Q: What does the study of a defect in HSE06 (with r2SCAN+rVV10's lattice and size correction) give for Al on Ca's site in NaCa2Cl5 [Cmcm]?
A: The EC − ED (HSE06) is 2.10 eV, the defect acceptor charge transition level (CTL) relative to EV from the HSE06 hybrid functional is 4.57 eV and the HSE06 depth of the defect's deepest level from the nearer band edge is 2.10 eV.

Task: estimate the r2SCAN meta-GGA result for cubic Ni16Ta6Ge7(331) surface [Fm-3m] (no spin).
Answer: γ_surf 2.20 J m-2

Q: What does r2SCAN+U give for monoclinic Ti2LiO4 [P2/m] (remark: the magnetic order is undecided)?
A: The net magnetic moment μ is 0.00 μ_B/atom.

Q: What does r2SCAN meta-GGA give for orthorhombic GaTa3N(130) surface [Cmcm] (remark: on (130), next to Ga and Ta)?
A: The EFS(H2 dissociation, adjacent fragments, r²SCAN) is -1.16 eV.

Q: What does r2SCAN meta-GGA give for monoclinic Cu7Li5 [C2/m]?
A: The V/N is 12.2 Å³/atom.

Q: What does py-sc-fermi, on r2SCAN's energies with HSE06's band edges give for wolframite-type magnesium tungstate (put: Na, on: Mg, density: 19, kelvin: 700, level: hse06-edges, depth: 1.5) (remark: with a chosen level of 1.5 eV)?
A: The log10 of the free hole concentration in cm⁻³ at 700 K is 8.6 and the Fermi level relative to the VBM at 700 K is 1.76 eV.

Q: What does r2SCAN meta-GGA give for monoclinic Hf4C2O [C2/m]?
A: The compression modulus is 193 GPa.

Q: What does r2SCAN meta-GGA give for orthorhombic Al4Rh2Sc5(101) surface [Pbam]?
A: The vacuum work function is 3.50 eV.

Q: What does a search for hops corrected in HSE06 (with a learned potential, which alone relaxed some or all structures) give for orthorhombic perovskite calcium hafnate (ion: Cu, by: interstitial, directions: 1)?
A: The HSE06 diffusion barrier for interstitial copper along the most favourable path is 0.511 eV.

Task: estimate the a calculation of effective masses (r2SCAN on HSE06's structure, without spin-orbit coupling) result for tetragonal Ga2Sr3O6 [I4/mmm] (remark: or more).
Answer: mh* along the heaviest direction 50 m_e

Q: What does r2SCAN+rVV10 give for a neutral missing Se atom (VSe) in monoclinic PbTeSe3 [P2_1/c]?
A: The change in net spin moment caused by a single vacancy is 0.00 μ_B.

Q: What does r2SCAN meta-GGA give for tetragonal Zr2N [P4_2/mnm]?
A: The ΔHf is -1.38 eV atom⁻¹.

Q: What does r2SCAN meta-GGA give for tetragonal Al2CS [I-42d]?
A: The V/N is 15.2 Å³/atom.

Task: estimate the r2SCAN meta-GGA result for tetragonal Ag2BaGeTe4(211) surface [I-42m].
Answer: γ_surf 0.30 J m-2

Q: What does HSE06+D3 give for hexagonal boron nitride [P6_3/mmc]?
A: The ΔHf is -1.34 eV atom⁻¹.
Experimentally, it has a formation enthalpy of -254 kJ/mol (hexagonal (graphite-like)).

Task: estimate the HSE06 hybrid DFT result for tetragonal Zn2SiTe4 [I-42m].
Answer: net magnetic moment μ 0.00 μ_B/atom

Task: estimate the r2SCAN meta-GGA result for orthorhombic ordered TlTe0.5S1.5 [Pnma].
Answer: ΔHf -0.29 eV atom⁻¹

Task: estimate the r2SCAN+rVV10 result for tetragonal ScKSe4(001) surface [P4/nbm] (remark: may be polar).
Answer: γ_surf 0.87 J m-2

Task: estimate the r2SCAN+rVV10 result for the (101) surface of Pb18TiSnO22 [I4] (remark: may be polar).
Answer: γ_surf 0.68 J m-2

Q: What does r2SCAN+rVV10 give for a neutral missing Se atom (VSe) in orthorhombic BaB2Se6 [Cmce] (Se-rich)?
A: The ΔEf is 1.27 eV.

Task: estimate the r2SCAN+rVV10 result for rhombohedral ordered Ga0.75Al0.25Sb0.25As0.75 [R3m] (no spin).
Answer: density ρ 5.03 g cm⁻³ and crystal binding energy relative to isolated atoms 3.49 eV atom⁻¹

Task: estimate the r2SCAN+U result for cubic MoSc3O6 [Ia-3] (element: O, face: (1 1 0)).
Answer: energy to create one oxygen vacancy on a crystal facet 5.18 eV

Task: estimate the r2SCANh result for spinel nickel germanate.
Answer: calculated electronic band gap 3.60 eV

Task: estimate the r2SCAN meta-GGA result for rhombohedral AlAu6Mg8 [R-3].
Answer: net magnetic moment μ 0.00 μ_B/atom

Q: What does r2SCAN+U give for Ca12Fe4Al4Zr7GeSi4O48 [P1]?
A: The ΔHf is -3.27 eV atom⁻¹.

Q: What does a hydrogen-like model (on r2SCAN's band mass) give for F incorporated on the O sublattice (FO) in β-gallium oxide (remark: a hydrogen-like estimate)?
A: The EC − ED (HSE06) is 0.03 eV and the HSE06 depth of the defect's deepest level from the nearer band edge is 0.03 eV.

Task: estimate the r2SCAN meta-GGA result for tetragonal Pt7Ni3 [P4/mmm] (remark: the magnetic order is undecided).
Answer: maximum magnetic moment on an individual atom 1.06 μ_B, saturation magnetisation μ_0M_s 0.00 T, abs(P(EF)) 0.00 % and FM stabilisation energy against the most favourable competing order -2 meV per magnetic atom

Task: estimate the r2SCAN meta-GGA result for Sc4RhIn3 [P4/mmm].
Answer: ΔHf -0.67 eV atom⁻¹

Task: estimate the the study of a defect (r2SCAN+rVV10, against HSE06's band edges) result for interstitial Cl (Cl_i) in monoclinic Cd2HgTe3 [Cc].
Answer: defect formation energy (DFE) with EF at the center of the band gap, under defect-favoring growth conditions 1.60 eV and formation energy of the interstitial with the Fermi level at midgap, referenced to the pure element -0.03 eV

Q: What does HSE06 hybrid DFT give for tetragonal ordered MgSe0.2S0.8 [I4/mmm]?
A: The ΔHf is -1.54 eV atom⁻¹.

Q: What does r2SCAN meta-GGA give for rhombohedral V6SnO12(11-20) surface [R-3] (remark: perhaps lowered by a distortion)?
A: The γ_surf is 0.95 J m-2.

Task: estimate the r2SCAN meta-GGA result for tetragonal Bi2LaO4I [P4/mmm].
Answer: shear modulus 35 GPa and elastic modulus (E) 90 GPa